First-principles data

reaction chd* → cyclo[CH2CHCHCHCHCH]* + H* on Ir(111) precovered with 1.9 (MeCp) per nm², 1.61 nm² cell, chd: 1,3-cyclohexadiene | optB88-vdW//rev-vdW-DF2 (remark: the same calculation in rev-vdW-DF2 missed its lab check on clean surfaces' barriers) | activation energy from the adsorbed reactant 0.75 eV
the reaction MoH2(Cp)* → MoH2* + (Cp)* on Mo/Si-terminated tetragonal MoSi2(110) | rev-vdW-DF2 (remark: this method missed its lab check) | activation energy from the adsorbed reactant 1.93 eV
reaction NiCp(NO)* → Ni(NO)* + (Cp)* on Ni(111) | r²SCAN+rVV10//rev-vdW-DF2 (remark: the same calculation in rev-vdW-DF2 missed its lab check; only an estimate, as no saddle converged) | activation energy from the adsorbed reactant 0.76 eV | ETS − E(gas-phase reactant) -1.81 eV
Si3H8* → SiH3SiH2* + SiH3* over NiSi(111) terminated by Ni and Si, Cl precoverage 6.9 nm⁻², 1.16 nm² of surface per periodic cell | RPBE//rev-vdW-DF2 (remark: an adsorbed state may be short-lived; the reactant is unbound in this method, so this means little) | activation energy from the adsorbed reactant 2.59 eV